DFT results

Crystal & Space group & Method & Remark & Energy relative to the composition-weighted average of LaScO$_{3}$ and LaYO$_{3}$ in their Pnma forms [meV per atom] \\
\hline
La$_{4}$YSc$_{3}$O$_{12}$ & P-1 & HSE06 & doubtful: it includes the strain energy of another functional's geometry & 11.42 \\